Computed values

Task: estimate the r²SCAN result for Li₂CuIn (space group F4̄3m).
Answer: E_form -0.24 eV/atom